Simulation summary

pentatitanium trisilicide (Ti5Si3) (P6_3/mcm), dilute C substitutional on Si by r²SCAN (remark: with a chemical potential of -2.13 eV for the replaced atom) => enthalpy of solution from the pure element -0.13 eV
Cu2Al2TeSe3 (C2), Si substitutional on Al by r2SCAN with HSE06 band edges => full width at half maximum of the emission band at 300 K for hole capture at charge 0 0.36 eV
copper(I) dicyanamide (CuC2N3) (Cmcm), H interstitial by r2SCAN+rVV10 with HSE06 band edges => (+/0) CTL above the VBM 0.98 eV, donor ionization energy (+/0) 2.42 eV, acceptor ionization energy (0/-) 1.86 eV, (0/-) CTL below the CBM 1.54 eV
corundum (alumina), complex formed by a C substitutional on O and a C substitutional on Al by HSE06 (remark: the host may rearrange around C_Al(-3); a level of C_Al–C_O may be missing) => E_bind (Fermi energy at the conduction band edge, positive if bound) 0.31 eV